First-principles data

MACE-MPA-0 (machine-learned potential) predicts that Ga2BP3 (space group Imm2) (+1.5% biaxial strain in the (001) plane) has an E(ε) − E(0) of 2.913 meV/atom and a ⟨σ∥⟩ (tension positive) of 1.751 GPa.

PBE+D3(BJ) gives PSe (space group P-3m1) (+2.25% uniaxial strain along [11-20]) an E(ε) − E(0) of 3.159 meV/atom and a uniaxial stress (+ tensile, − compressive) of 2.390 GPa.

SevenNet-l3i5 (machine-learned potential) predicts that GaAl2B3N6 (space group P3m1) (+4.5% shear strain between [11-20] and [1-100]) has an E(ε) − E(0) of -6.381 meV/atom and a τ of -5.560 GPa.

DFT-PBE predicts that InGa5P5As (space group P3m1) (+2% uniaxial strain along [0001], other dimensions held) has an E(ε) − E(0) of 4.029 meV/atom and a uniaxial stress (+ tensile, − compressive) of 2.857 GPa.

rev-vdW-DF2 gives GeBi3SbTe7 (space group P3m1) (+1.2% biaxial strain in the (0001) plane) an E(ε) − E(0) of 1.947 meV/atom and a ⟨σ∥⟩ (tension positive) of 0.777 GPa.

DFT (r2SCAN) gives Sn5Ge7 (space group C2) (+1.5% biaxial strain in the (010) plane) an E(ε) − E(0) of 2.743 meV/atom and a ⟨σ∥⟩ (tension positive) of 1.285 GPa.

DFT (r2SCAN) predicts that disodium disilicate (space group P4/mmm) (-0.5% biaxial strain in the (100) plane) has an E(ε) − E(0) of -0.019 meV/atom and a ⟨σ∥⟩ (tension positive) of -0.042 GPa.

PET-MAD-S 1.6 (machine-learned potential) predicts that RuSbS (space group P21/c) (+1.5% uniaxial strain along [010]) has an E(ε) − E(0) of 3.351 meV/atom and a uniaxial stress (+ tensile, − compressive) of 3.763 GPa.

MACE-MPA-0 (machine-learned potential) predicts that Ta2W2CN (space group P2/m) (+1.5% uniaxial strain along [100]) has an E(ε) − E(0) of 2.738 meV/atom and a uniaxial stress (+ tensile, − compressive) of 4.588 GPa.

PET-OMat-S (machine-learned potential) predicts that Co (space group Fm-3m) (+2.4% biaxial strain in the (001) plane) has an E(ε) − E(0) of 8.182 meV/atom and a ⟨σ∥⟩ (tension positive) of 4.644 GPa.

PET-OMAD-S (machine-learned potential) predicts that an atomically thin sheet of NbWS4 (+1% uniaxial strain in its plane, at right angles to a shortest lattice vector) has an E(ε) − E(0) of 0.872 meV/atom and a 2D uniaxial stress σ (positive in tension) of 0.930 N/m.

DFT (r2SCAN) predicts that Zn2Cd4SeTe5 (space group Pmm2) (+2.4% biaxial strain in the (010) plane, other dimensions held) (remark: doubtful) has an E(ε) − E(0) of 10.44 meV/atom.

PW91 gives Ti2Pt2GeSi (space group P-4m2) (+0.75% biaxial strain in the (001) plane) an E(ε) − E(0) of 1.062 meV/atom and a ⟨σ∥⟩ (tension positive) of 1.306 GPa.

DFT (r2SCAN) predicts that Sc2AlN3 (space group P-3m1) (+1% uniaxial strain along [11-20]) has an E(ε) − E(0) of 1.224 meV/atom and a uniaxial stress (+ tensile, − compressive) of 3.759 GPa.

PET-OMat-S (machine-learned potential) predicts that Li2VCrO4 (space group C2/m) (+3% uniaxial strain along [001], other dimensions held) has an E(ε) − E(0) of 6.906 meV/atom and a uniaxial stress (+ tensile, − compressive) of 7.646 GPa.

DFT (r2SCAN) predicts that Cu3VSeS3 (space group R3m) (+2.25% biaxial strain in the (0001) plane) has an E(ε) − E(0) of 4.302 meV/atom and a ⟨σ∥⟩ (tension positive) of 1.623 GPa.